DFT results

[r2SCAN meta-GGA] cubic PdRuNb6 (No. 200) (remark: −3.27 eV and −3.09 eV on other faces): adsorption energy of O by r2SCAN = -2.459 eV
[r2SCAN meta-GGA] YZr2N3 (P-3m1), (01-12) surface, slab: large: adsorption energy of O by r2SCAN = -1.128 eV
[r2SCAN meta-GGA] tetragonal In6Ba (No. 125) (remark: −0.49 eV and −0.79 eV on other faces): adsorption energy of O by r2SCAN = -0.71 eV
[r2SCAN meta-GGA] rhombohedral Co15Mn2Y2(10-11) surface (No. 166): adsorption energy of O by r2SCAN = -1.634 eV
[r2SCAN meta-GGA] tetragonal Pt2NiFe(111) surface (No. 123): adsorption energy of O by r2SCAN = 0.23 eV, adsorption energy of C by r2SCAN = 2.77 eV, adsorption energy of C less that of O by r2SCAN = 2.547 eV
[r2SCAN meta-GGA] ThFe4Co (P-6m2), (11-20) surface: adsorption energy of O by r2SCAN = -2.97 eV
[r2SCAN meta-GGA] CaAl12 (I4/mmm): adsorption energy of O by r2SCAN = -2.102 eV
[r2SCAN meta-GGA] RbMn4O8 (C2/m), (10-1) surface, slab: large: adsorption energy of O by r2SCAN = 2.35 eV